DFT results

At the LAK with a full core hole on r²SCAN geometries level, an O atom (neighbours Ga at 1.86 Å (which has 5 O), Ga at 1.89 Å (5 O), In at 2.11 Å (5 O)) in amorphous 1:4:1 indium-gallium-zinc oxide (defect-free, quenched sample 7, 1 eV broadening, energy scale calibrated to ZnO's measured peak) (remark: such values missed their lab check; a learned potential made the glass) shows an O K-edge absorption threshold (taken at a cross-section of 0.25 Mb) of 531.99 eV, an O K-edge XAS centroid (528–548 eV) of 538.66 eV, a location of the 1st of 2 maxima in the O K-edge absorption cross-section of 534.8 eV and an E$_{peak}$ (O K-edge XAS, 2nd of 2 peaks) of 538.9 eV.